orthorhombic Al2Si7C7N2 (space group Pmn21, no. 31) | r²SCAN | thermal-conductivity-weighted median phonon mean free path at 300 K from r2SCAN BTE calculations: 321.8 nm | r2SCAN-BTE orientationally averaged lattice thermal conductivity at 300 K in the isotopically pure limit: 292.25 W/m-K | four-phonon scattering fraction for heat-carrying modes at 300 K from the Boltzmann transport equation with r2SCAN: 1.4 %